ligand loss from Pt(acac)(CH3C(O)CHC(CH2)O)* to give Pt(acac)* and CH3C(O)CHC(CH2)O* on Pt(111) (acac: acetylacetonate) was studied in harmonic transition-state theory on RPBE//rev-vdW-DF2 (remark: DFT didn't follow the whole path; the saddle is mainly another motion than the bond's breaking), where its base-10 logarithm of the forward reaction rate constant in s⁻¹ at 200 °C equals 9.2, its base-10 logarithm of the forward reaction rate constant in s⁻¹ at 300 °C equals 10.3, its base-10 logarithm of the forward reaction rate constant in s⁻¹ at 400 °C equals 11.1 and its common logarithm of the rate constant of the back reaction in s⁻¹ per site, at 300 °C and unit coverages equals 2.9. Interstitial Li at the core of the 90° Shockley partial dislocation with In core atoms in indium phosphide [F-43m] (Burgers vector 1/6⟨112⟩, line along ⟨110⟩, glide plane (111), core structure: glide set, with the double-period reconstruction, one defect per 16.7 Å of line) was studied in dielectric-dependent r²SCAN hybrid on r²SCAN geometries (remark: the same calculation in r2SCAN missed its lab check in Si; includes the potential of a charged line, which depends on the cell), where its segregation energy to the dislocation for charge state +1, sign chosen so that positive means attraction equals 0.36 eV. An ordered monolayer of the thiol C12H26S (R-SH → RS* + ½ H2, R = dodecyl) on bare Ti(0001) surface was studied in r²SCAN+rVV10 on rev-vdW-DF2 geometries (remark: this kind of calculation missed its lab check; r2SCAN+rVV10's magnetism here may be an artefact; at one density or more, without spin, though the layer may be magnetic), where its packing density with the lowest energy per molecule among 3.85, 4.49 and 5.39 equals 3.85 molecules/nm². Within B3LYP-D4/C-PCM, the second transition state in the aqueous cleavage of the Si-Si bond of SiH(NH2)2-SiH3 (a cluster model of silicon-rich nitride) by HF (3 further explicit waters, etchant at 1 mol/L, associative path; at this point: 2 H transfers) is found to have a Si–Si_LG distance (LG: leaving group) of 2.352 Å and an imaginary frequency (absolute value) of 911 cm-1.